Simulation summary

PH3 (R3m) by r2SCAN+D4 -> average volume per atom 16.3 A^3/atom
Sr2MnVO6 (Fm-3m) by r2SCAN -> maximum on-site magnetic moment 2.22 Bohr magnetons, magnetization 0.21 T, abs((N_↑ − N_↓)/(N_↑ + N_↓)) at E_F 97 %, ferromagnetic stabilization energy relative to the lowest competing magnetic order 57 meV per magnetic atom
NiO2 (Pnnm) by r2SCAN -> magnetic moment 0.00 Bohr magnetons per atom
Rb2MnCl5 (Cmcm) by r2SCAN+U -> density 2.73 g/cm^3, formation energy ΔE_cp relative to the most competing phases 3 meV per atom
Fe2SeS3 (Pm) by r2SCAN+rVV10 -> density 5.63 g/cm^3, formation energy ΔE_cp relative to the most competing phases 25 meV per atom, cohesive energy 4.12 eV per atom
elpasolite Cs2NaScBr6 (Fm-3m) by G0W0@r2SCAN -> theoretical smallest vertical QP gap minus fundamental QP gap (G₀W₀ without e–h interaction) 0.00 eV
NaLiBe2N2 (Aea2), compare: mixture by RPBE -> volume V from the Hammer–Hansen–Nørskov functional (RPBE) 11.76 A^3/atom, E_form (GGA-RPBE) -0.617 eV per atom
Ca3CoNi7Cu (R3m) by r2SCAN -> maximum on-site magnetic moment 1.76 Bohr magnetons, magnetization 0.25 T, abs((N_↑ − N_↓)/(N_↑ + N_↓)) at E_F 43 %, ferromagnetic stabilization energy relative to the lowest competing magnetic order 49 meV per magnetic atom